alpha-Al2O3 [R-3c], vacancy of Al, net spin 3 μB at charge +2 and 2 μB at charge +1 by r2SCAN (remark: the same atoms are lower as another defect; the spin is unsure; such barriers missed their lab check, and real ones can be far lower) => Eb,p (classical, CC diagram, q = +1 before capture) 0.16 eV
Al(CH3)Cl* → AlCl* + CH3* on Mo(110) by harmonic transition-state theory on rev-vdW-DF2 (remark: this method missed its lab check on barriers) => log₁₀(k_−1/s⁻¹), reverse step, per site with θ = 1 for each reacting adsorbate, T = 300 °C 4.2
bare Ru(0001), Cl atom (bonded to 3 Ru of the surface) of reacted ClF3 (split into Cl (on Ru) and 3 × F (on Ru)), coverage 0.99 per nm² by PBEsol ΔSCF on r²SCAN+rVV10 geometries (remark: its lab check passed, but had no case like this; other products may be lower) => Cl 2p3/2 core-level binding energy relative to EF (calibrated against one experimental peak) 199.00 eV
O vacancy occupied by two H in amorphous In-Ga-Zn oxide with In:Ga:Zn = 3:2:1, averaged across sites by HSE06 (remark: a learned potential made the glass; not checked against measurements; the RPA puts such levels lower in energy) => (0/2+) CTL below the CBM -0.74 eV, energy separation EC − ET for the +2/0 transition, each charge state having made any downhill hop -0.68 eV
NbAs (niobium monoarsenide) [I41md], free-standing (001) slab, 1.18 nm thick,, thickness: 8 atomic layers, termination: asymmetric (Nb on top), top-side adsorbate: ordered Cl at 8.3 atoms/nm², temperature: 300 K, transport axis: in-plane <100> with the lower conductance by r2SCAN (remark: not checked against measurements; for the clean film: magnetic here, unlike the bulk, perhaps spuriously) => ballistic conductance ratio G/G_clean (same crystallographic direction) 0.880
amorphous In-Ga-Zn oxide (In:Ga:Zn = 1:2:1), O atom (bonded to 2 In and 1 Ga at 1.86 to 2.13 Å) (the higher in coupling of 2 such), defect-free, quenched sample 4 by r²SCAN with semicore states (remark: such values missed their lab check; a learned potential made the glass) => ¹⁷O quadrupole coupling C_Q (eQV_zz/h) 6.66 MHz
initially unpassivated aluminum (111) surface with hydrogen adsorbed to an areal density of 29.0 atoms/nm², removal of one surface atom as AlH3(g), in-plane supercell area: 0.83 nm2 by r²SCAN+rVV10 (remark: not checked against measurements; a rebuilt layer, which a real surface needn't reach; an upper bound) => lowest-energy removal cost among the sites examined, any ligands taken off the surface 2.31 eV
amorphous HfO2 with 6.7 OH per nm², reaction O-H* + HfCl4 → O-HfCl3* + HCl at a full inhibitor layer of ethanethiol (bound by EtSH + OH* → C2H5S* + H2O; 3.3 per nm²), 1.19 nm² cell by ωB97M-V//r²SCAN+rVV10 (remark: not checked against measurements; one patch of a glass that a learned potential made; the separated products may be too high) => reaction energy from the separated reactants to the separated products -0.80 eV
metathesis reaction GeCl4 + SiH(CH3)3 → GeHCl3 + SiCl(CH3)3 in the gas phase by PBE0-D3(BJ)//ωB97X-D3(BJ) (remark: not checked against measurements) => enthalpy of the singlet transition state relative to the separated reactants at 298 K 129.8 kJ mol⁻¹
gas-phase ion-pair formation e⁻ + GeMe2Br2 → GeMe2Br⁺ + Br⁻ + e⁻ by B2GP-PLYP-D3(BJ)//ωB97X-D3(BJ) (remark: not checked against measurements) => thermodynamic threshold energy at 0 K 7.24 eV
antipolar orthorhombic (Pbca) HfO2 with Ce on 6.25% of the cation sites, with the dopants filling adjacent cation planes in turn, normal to the polar phase's c axis, relaxed lattice, Hf30Ce2O64 simulation cell by LDA (remark: not checked against measurements) => energy relative to the polar orthorhombic Pca2_1 phase -15.4 meV per formula unit
a-InGaZnO4 (cooling rate 270 K/ps), O atom (bonded to 2 In and 2 Zn; 3.41 Å from the defect) at an O vacancy holding one H (charge +1; as H on metal; the missing O was bonded to 2 In and 2 Ga; nearest metals Ga at 1.9 Å, In at 2.2 Å, Ga at 2.6 Å, In at 2.8 Å and In at 3.5 Å) by r2SCAN (remark: such values missed their lab check; a learned potential made the glass; the sign means little, as η is near 1) => ¹⁷O quadrupole coupling C_Q (eQV_zz/h) 2.75 MHz, EFG tensor asymmetry 0.99
amorphous Si3N4 surface with 4.3 NH2 nm⁻² and 4.3 NH nm⁻², reaction [C5H9O2]* + Mo(CO)6 → [C5H9O2]Mo(CO)5* + CO at a full inhibitor layer of pivalic acid (bound by tBuCOOH + NH2* → C5H9O2* + NH3; 3.4 per nm²), 1.16 nm² periodic slab model by HSE06-D3(BJ)//r²SCAN+rVV10 (remark: not checked against measurements; its edge-sharing tetrahedra may be unusually reactive; one patch of a glass that a learned potential made; the slab has a lower form) => energy change of reaction from isolated reactants to adsorbed products 1.42 eV, reaction energy from the separated reactants to the separated products 1.42 eV
isolated neutral N–S atom pair, lowest-energy electronic solution found, vs. two non-interacting atoms by scalar-relativistic MP2 (remark: not checked against measurements) => interatomic potential at 0.8 Å 66.94 eV, interatomic potential at 0.9 Å 34.82 eV, interatomic potential at 1 Å 15.96 eV, interatomic potential at 1.1 Å 5.263 eV, interatomic potential at 1.2 Å -0.546 eV, interatomic potential at 1.3 Å -3.449 eV
Hf0.5Zr0.5O2:Be (Pca2₁, 3.12% cation-site substitution, 1.56% of O sites vacant for charge balance), 0 GPa, Zr16Hf15BeO63 quasirandom supercell, single configuration by LDA (remark: not checked against measurements) => cell parameter a 5.191 Å, unit-cell edge b 4.995 Å, lattice constant c 5.031 Å
gas-phase reaction TaCl4(NHtBu) → TaCl4 + NHtBu by a collision-limit estimate on ωB97M(2)//PBE0-D3(BJ) (remark: not checked against measurements) => common logarithm of an upper bound on the high-pressure-limit rate constant in s⁻¹ at 200 °C -17.7, common logarithm of an upper bound on the high-pressure-limit rate constant in s⁻¹ at 300 °C -11.1, common logarithm of an upper bound on the high-pressure-limit rate constant in s⁻¹ at 400 °C -6.6
Cu (copper) [Fm-3m], substitutional Ta-Cl pair (both on Cu sites), 108-site supercell, pair separation 4.58 Å, lattice-site separation 4.37 Å, 2 common host neighbors by PBEsol on rescaled r²SCAN geometries (remark: the same calculation in r2SCAN missed its lab check on indium's pairs in Cu and Ag; the interaction reaches far, so further shells and periodic images may matter) => pair binding energy (positive when binding is favorable) 0.079 eV
post-reaction complex of the ligand exchange NbF5 + Al(C2H5)3 → Nb(C2H5)F4 + Al(C2H5)2F in the gas phase, S = 0 by PBE0-D3(BJ)//ωB97X-D3(BJ) (remark: not checked against measurements) => enthalpy change from the free reactants at 298 K -167.2 kJ mol⁻¹
low quartz (silicon dioxide), Cr at the Si position (Cr_Si), charge +1, spin 1/2, about C2 symmetry, nucleus: Si with 4 O at 1.59 to 1.69 Å, 3.15 Å from the atom with the most spin, mean of 2 alike by PBEsol on HSE06 geometries (remark: the isotropic part lacks core polarization) => isotropic hyperfine constant a(²⁹Si) -15.3 MHz, ²⁹Si dipolar hyperfine coupling T (A∥ = a_iso + 2T) -1.31 MHz
α-MoSi2 [I4/mmm], Re on Mo's site by r2SCAN (remark: not checked against measurements) => P_min, lowest principal value of the elastic dipole tensor Pij (P > 0 for expansion) -5.1 eV, median of the three elastic dipole tensor eigenvalues (positive when the crystal tends to expand) -1.0 eV, largest eigenvalue of the defect force-dipole tensor (positive when the defect expands the lattice) -1.0 eV
gas-phase reaction In(thd)3 → In(thd)2 + thd, thd: 2,2,6,6-tetramethyl-3,5-heptanedionato by a collision-limit estimate on PBE0-D3(BJ) (remark: not checked against measurements) => common logarithm of an upper bound on the high-pressure-limit rate constant in s⁻¹ at 200 °C -18.4, common logarithm of an upper bound on the high-pressure-limit rate constant in s⁻¹ at 300 °C -11.1, common logarithm of an upper bound on the high-pressure-limit rate constant in s⁻¹ at 400 °C -5.9
amorphous mixed oxide of indium, gallium and zinc in the atomic proportions 1:3:6, O atom (bonded to 2 In, 1 Ga and 1 Zn; 2.80 Å from the defect) at an O vacancy (charge 0; the missing O was bonded to 2 In, 1 Ga and 1 Zn; nearest metals Zn at 1.8 Å, In at 1.8 Å, Ga at 2.3 Å, In at 2.6 Å and Zn at 3.3 Å) by LAK on r²SCAN geometries (remark: such values missed their lab check; a learned potential made the glass; it may ionize in a larger cell; the sign means little, as η is near 1) => ¹⁷O quadrupole coupling C_Q (eQV_zz/h) 1.75 MHz
Ga dangling bond (backed by three N) with added F near the interface of Al2SiO5 on GaN(0001), Ga-face GaN(0001)/Al2SiO5, interface no. 1, 0.8 Å on the GaN side by r2SCAN (remark: one site in one model; the site was built around H, so may be tight; a lower structure may be missing; the passivant also bonds to other atoms; not checked against measurements) => binding energy (positive if bound) relative to interstitial F 5.1 Å into the GaN (Fermi level at the VBM of GaN) 2.63 eV, binding energy (positive if bound) relative to interstitial F 5.1 Å into the GaN (Fermi level at mid-gap of GaN) 3.60 eV, binding energy (positive if bound) relative to interstitial F 5.1 Å into the GaN (Fermi level at the CBM of GaN) 3.47 eV
gaseous Mo(Me-amd)2, name: bis(N,N'-dimethylacetamidinato)molybdenum by B2GP-PLYP-D3(BJ)//ωB97X-D3(BJ) (remark: not checked against measurements; spin-contaminated; the ion is at best metastable) => adiabatic EA with rearrangement of the anion -0.49 eV, vertical detachment energy of the rearranged anion 1.18 eV